compound  space group  case  method  result
(110) Ru4RhPt3 surface  P4mm  3.8 Å thin film  DFT-PBEsol  work function 5.42 eV
MgCd2HgSe4  I-42m  -  DFT (LDA)  electron effective mass 0.07 m_e
YFeC  P42/mmc  neutral C vacancy, 24-atom cell, from the pure elements  MACE-MPA-0 (machine-learned potential)  formation energy 1.09 eV
(11-20) Ti2PtCuAl2 surface  P-6m2  4.3 Å thin film  PET-OMAD-S (machine-learned potential)  surface energy 1.79 J/m2